Simulation summary

TiSn7O16 (010) (No. 71), terminated by 4 O over TiSn7O8, from the bulk band edges / HSE06 / ionization potential (IP) 8.8 eV
Sc4ZrO (001) (No. 15), terminated by a half layer of O over Sc / r²SCAN / scalar surface stress ½ Tr f (positive if tensile) 0.7 N/m